Computed values

cubic Y2O3, Al–Zr complex (Al_Y–Zr_Y), charge 0, spin 1/2, on the Y site with 6 O at a mean 2.28 Å and the Y site with 6 O at a mean 2.28 Å, about C1 symmetry, nucleus: Y with 6 O at 2.22 to 2.46 Å, 3.79 Å from the atom with the most spin; HSE (remark: hardly checked against measurements for such a metal; the orbital term is left out, and may be large; the isotropic part lacks core polarization); smallest-magnitude principal component of A(⁸⁹Y): -39.5 MHz; yttrium-89 principal hyperfine coupling of intermediate magnitude: -40.8 MHz; ⁸⁹Y HFC principal value (largest in magnitude): -52.9 MHz